First-principles data

Q: What does r2SCAN+rVV10 give for GeV2O7 [P21/c]?
A: The net spin moment is 0.0 μ_B/atom.